α-Co (P63/mmc, no. 194), dilute Mg impurity by DFT-r2SCAN → E_sol(Mg_Co) 1.25 eV, E_sol(Mg_Co) at the solubility limit 1.25 eV, Mg_Co defect relaxation volume ΔV_rel 3.2 Å³